First-principles data

According to phonons alone in PBEsol, at 300 K, La5Ni2Al3 (Cmcm) has a mean free path of electrons at 300 K of 1.6 nm.

At the r2SCAN+rVV10 level, the (102) facet of In2GeTe (I-42d) shows a surface energy of 0.60 J/m2.

At the r2SCAN, for one domain at 0 K level, Mg3Hg2Se5 (I-4m2) shows a size of the longitudinal piezoelectric coefficient d along c of 0.0 pC/N.

According to r2SCAN+U+rVV10, Mn3WO6 (R-3) has a density of 6.22 g/cm³ and an energy above competing phases of 22 meV/atom.

According to strained cells' levels (r2SCAN, without spin-orbit coupling), Bi3InSe6 (R3m) has an electrons' deformation potential of 3.5 eV.

At the r2SCAN level, Y3InSe6 (R3) shows a bulk modulus of 63 GPa.

According to HSE06, Sc6ReO12 (R-3) (temperature: 300) (remark: without scattering by spins) has a lattice thermal conductivity in its best direction at 300 K by the Boltzmann equation in HSE06 of 5.22 W/(m K), a mean lattice thermal conductivity with one isotope of each element at 300 K by the Boltzmann equation in HSE06 of 4.35 W/(m K), a lattice thermal conductivity along a at 300 K by the Boltzmann equation in HSE06 of 3.92 W/(m K), a lattice thermal conductivity along b at 300 K by the Boltzmann equation in HSE06 of 3.92 W/(m K) and a lattice thermal conductivity along c at 300 K by the Boltzmann equation in HSE06 of 5.22 W/(m K).

At the G₀W₀@r2SCAN (with r2SCAN's spin-orbit coupling added) level, ZnGaAlS4 (I-4) shows a computed least direct gap by G0W0 with spin-orbit coupling of 4.55 eV and a computed excess of the least direct gap over the band gap by G0W0 with spin-orbit coupling of 0.00 eV.

At the r2SCAN level, beta-Ga2O3 (C2/m) shows a computed Kane energy of the transition across the least direct gap of 2.42 eV.

At the r2SCAN level, InSb4Te7 (P-3m1) shows a spin polarisation of the current, negative for the minority spin of 0.00 %, a lowest plasma frequency of any direction of 1.46 eV, a highest plasma frequency of any direction of 1.64 eV, a resistivity times mean free path of 64.7 10⁻¹⁶ Ω m², a resistivity times mean free path, along the best axis of 61.1 10⁻¹⁶ Ω m² and a resistivity times mean free path, along the worst axis of 73.2 10⁻¹⁶ Ω m².

At the Boltzmann transport at a constant relaxation time (r2SCAN's bands fitted to HSE06's, with spin-orbit coupling) level, InSbSe4 (P2/m) (temperature: 900, bands: hse06, doping: 20) shows a Seebeck coefficient with 10²⁰ holes per cm³ at 900 K from the bands alone of 111 μV/K, a conductivity mass with 10²⁰ holes per cm³ at 900 K of 1.00 mₑ, a complexity factor with 10²⁰ holes per cm³ at 900 K of 2.2, a peak power factor with holes at 900 K for 10 fs of 45.7 μW/(cm K²), a peak power factor with holes at 900 K for 10 fs along the best axis of 53.6 μW/(cm K²) and a ratio of the best axis's peak power factor with holes at 900 K to the worst axis's at that doping of 1.3.

At the r2SCAN level, D023 HfAl3 (I4/mmm) shows a root-mean-square Fermi velocity of 7.30 10⁵ m/s, a plasma frequency along a of 5.08 eV, a plasma frequency along b of 5.08 eV and a plasma frequency along c of 3.67 eV.